DFT results

| crystal | symmetry | case | theory | remark | result | experiment |
|---|---|---|---|---|---|---|
| LiScPtSn | F-43m | - | r2SCAN+rVV10 | - | hole mass in the heaviest direction 0.35 mₑ; holes' distance to the next band at their edge 0.94 eV; electrons' least distance to the next band, among the states near their edge 0.87 eV; holes' least distance to the next band, among the states near their edge 0.25 eV; complexity factor of the electrons 4.9 | - |
| K2ThO3 | C2/c | - | HSE06 | - | computed band gap 5.26 eV | - |
| K2Ge2O3 | R-3m | - | HSE06 | - | computed least direct gap 2.03 eV | - |
| NaVMoO6 | P2_1/m | - | HSE06 | - | computed least direct gap 4.26 eV | - |
| sodium orthotantalate | C2/m | gap: HSE06, wavelength: 589, thickness: 500 | r2SCAN with independent particles and HSE06's gap, at 589 nm | - | refractive index at 589 nm, if that lies below the direct gap 1.71; birefringence at 589 nm, if that lies below the direct gap 0.016 | - |
| MoRe | Pm-3m | - | r2SCAN | - | density 15.40 g/cm³; cohesive energy 6.51 eV/atom; states at Fermi level 0.887 per eV per atom | - |
| Tm3ScNi8Sn4 | Pm-3m | - | r2SCAN | - | density 9.81 g/cm³; energy above competing phases 38 meV/atom; states at Fermi level 0.62 per eV per atom | - |
| BiIBr2 | C2/m | - | r2SCAN+D3 | - | electron mass in the lightest direction 0.23 mₑ; electron mass in the heaviest direction 4.25 mₑ; density-of-states mass of the electrons 1.28 mₑ; electrons' distance to the next band at their edge 0.67 eV; electrons' least distance to the next band, among the states near their edge 0.26 eV; hole mass in the lightest direction 1.28 mₑ | - |
| VW2B4 | Immm | - | r2SCAN | - | volume 9.3 Å³/atom | - |
| tristrontium tungstate | P2_1/c | - | r2SCAN, of the electrons alone, at long wavelengths | - | refractive index 1.978; birefringence 0.027 | - |
| CsRbPdP2 | Cmcm | - | r2SCAN+rVV10 | - | density 4.27 g/cm³; energy above competing phases 14 meV/atom; cohesive energy 3.26 eV/atom | - |
| LAH(1 0 0) surface | Cmmm | - | r2SCAN | - | ionization potential 6.40 eV | - |
| Sm4Mn3Sb2O6 | I4/mmm | - | HSE06 | 4f levels left out | computed band gap 0.00 eV | - |
| Ti3N2H | C2/m | - | r2SCAN | - | magnetic moment 0.00 μB/atom | - |
| MnSn2F6 | Fmm2 | - | r2SCAN+rVV10 | - | largest atomic moment 4.37 μB; magnetisation 0.00 T; lead of parallel spins over the best other order -9 meV per magnetic atom | - |
| Ra3Mg2Hg | P-3m1 | - | PBEsol | - | logarithmic mean energy of the phonons that couple 6.6 meV; product of λ and the phonons' mean square energy 33 meV² | - |
| BaSr2Br5Cl | P3m1 | - | r2SCAN | - | magnetic moment 0.00 μB/atom | - |
| Tl2MgSe4 | I-4 | - | r2SCAN+rVV10 | - | computed band gap 0.89 eV | - |
| TlHfS2 | P6_3/mmc | - | r2SCAN | - | share of sunlight that a flat surface absorbs 59 %; transmittance of daylight through a film 200 nm thick 1 % | - |
| MnAlB | Cmcm | - | PBE | - | density 5.01 g/cm³; energy above competing phases 70 meV/atom; cohesive energy 4.85 eV/atom; states at Fermi level 0.44 per eV per atom | - |
| WMoO6 | Pm | - | r2SCAN, of the electrons alone | - | birefringence 0.386; refractive index 2.244 | - |
| cubic perovskite lead titanium oxide | - | - | r2SCAN+rVV10 | - | density-of-states mass of the electrons 5.92 mₑ; electron mass in the lightest direction 0.74 mₑ; electron mass in the heaviest direction 0.74 mₑ; electrons' distance to the next band at their edge 0.00 eV; density-of-states mass of the holes 1.11 mₑ; hole mass in the lightest direction 0.48 mₑ | - |
| molybdic oxide | P31c | - | r2SCAN | - | density 3.94 g/cm³; energy above competing phases 11 meV/atom; cohesive energy 5.60 eV/atom | MoO3 (molybdite, Pnma): density 4.72 g/cm³; MoO3 (orthorhombic, Pnma): cohesive energy 2136 kJ/mol (atomization energy at 0 K) |
| Th7In9 | Amm2 | - | PBE, from the Fermi surface | - | mean plasma frequency 2.20 eV | - |